| Formula | Symmetry | Method | Result |
|---|---|---|---|
| La₃GeBi | Cmcm | r²SCAN+rVV10 | zz component of the Ge electric-field-gradient tensor in its principal axis system 5.23 ×10²¹ V/m²; η of the EFG at Ge 0.08; absolute value of the nuclear quadrupole coupling constant of germanium 24.8 MHz; highest-frequency Ge NQR line 4.13 MHz; zz component of the Bi electric-field-gradient tensor in its principal axis system -18.1 ×10²¹ V/m²; η of the EFG at Bi 0.42 |
| monoclinic K₂TeBr₆ | - | r²SCAN with spin–orbit coupling | valence-band spin splitting Δv 0.00 meV; valence-band spin-splitting strength αv 0.00 eV Å; CB spin splitting 0.00 meV; conduction band spin splitting parameter αc 0.00 eV Å |
| LaAuSnS | R3̄m | r²SCAN+rVV10 | unscreened Drude plasma frequency ħω_p 3.42 eV; lowest principal unscreened plasma frequency 0.74 eV; lowest plasmon energy 10.87 eV; solar absorptance at zero transmittance 52 %; T_vis of a 10 nm film 36 %; spectral width of the hyperbolic regime 0.39 eV |
| Sb2P4O13 | C2/c | r²SCAN+rVV10 | effective mass of electrons in the layer plane 2.7 m0; DOS effective mass md* of the conduction band 3.9 m0; effective DOS Nc (T = 300 K) 2e+20 per cm³; CB1–CB2 separation 0.03 eV; hole eff. mass 2.9 m0; in-plane hole effective mass 2.1 m0 |